{"formula": "Zn₃Mg₂SSe₄ (010)", "sg": "No. 44", "case": "film 8.1 angstroms in thickness", "xc": "PET-OMat-S (machine-learned potential)", "surface energy [J/m2]": 0.38}
{"formula": "BaNi2Si", "sg": "P63/mmc", "case": "(11-20) surface, 10.0 Å film", "xc": "HSE06", "remark": "doubtful: it includes the strain energy of another functional's geometry", "surface energy [J/m2]": 0.99}
{"formula": "Ag₇Pt₃ (110)", "sg": "No. 25", "case": "film 6.9 angstroms in thickness", "xc": "vdW-DF-cx", "remark": "doubtful: it includes the strain energy of another functional's geometry", "surface energy [J/m2]": 1.53}
{"formula": "Zr2InAl", "sg": "P4/mmm", "case": "(110) surface, 8.6 Å film", "xc": "LDA", "remark": "doubtful: it includes the strain energy of another functional's geometry", "surface energy [J/m2]": 1.64}
{"formula": "Mo₄W₂Ta₂Ti (001)", "sg": "No. 12", "case": "film 13.4 angstroms in thickness", "xc": "r²SCAN+SOC", "remark": "doubtful: it includes the strain energy of another functional's geometry", "surface energy [J/m2]": 2.90}
{"formula": "AlAg₄Sc₅ (110)", "sg": "No. 123", "case": "film 4.8 angstroms in thickness", "xc": "r2SCAN", "surface energy [J/m2]": 1.28}
{"formula": "Cu₂Pt (001)", "sg": "No. 141", "case": "film 11.1 angstroms in thickness", "xc": "optB88-vdW", "remark": "doubtful: it includes the strain energy of another functional's geometry", "surface energy [J/m2]": 2.01}
{"formula": "Rh3Sn", "sg": "Pm-3m", "case": "(111) surface, 6.8 Å film", "xc": "PET-OMAD-S (machine-learned potential)", "surface energy [J/m2]": 1.55}
{"formula": "AuTaHf₂ (110)", "sg": "No. 123", "case": "film 4.7 angstroms in thickness", "xc": "PBEsol", "surface energy [J/m2]": 1.96}
{"formula": "Ga₄NiTi₅ (110)", "sg": "No. 123", "case": "film 3.9 angstroms in thickness", "xc": "r²SCAN+rVV10", "remark": "doubtful: it includes the strain energy of another functional's geometry", "surface energy [J/m2]": 1.73}
{"formula": "Ni₂MgH₃ (110)", "sg": "No. 64", "case": "film 8.0 angstroms in thickness", "xc": "PET-OMat-S (machine-learned potential)", "surface energy [J/m2]": 0.83}
{"formula": "rock-salt potassium bromide (001)", "case": "film 19.7 angstroms in thickness", "xc": "PET-OMat-S (machine-learned potential)", "surface energy [J/m2]": 0.10}
{"formula": "Bi₂CuCs₅ (112̄0)", "sg": "No. 166", "case": "film 6.4 angstroms in thickness", "xc": "MACE-MPA-0 (machine-learned potential)", "surface energy [J/m2]": 0.08}
{"formula": "AuPd₂Zr₂ (001)", "sg": "No. 63", "case": "film 7.3 angstroms in thickness", "xc": "r²SCAN+D3(BJ)-ATM+SOC", "remark": "doubtful: it includes the strain energy of another functional's geometry", "surface energy [J/m2]": 1.72}
{"formula": "Pb₃SeTe₂ (010)", "sg": "No. 15", "case": "film 6.7 angstroms in thickness", "xc": "PBEsol", "surface energy [J/m2]": 0.53}
{"formula": "SnIrU (101̄0)", "sg": "No. 189", "case": "film 6.3 angstroms in thickness", "xc": "PET-OMat-S (machine-learned potential)", "surface energy [J/m2]": 1.29}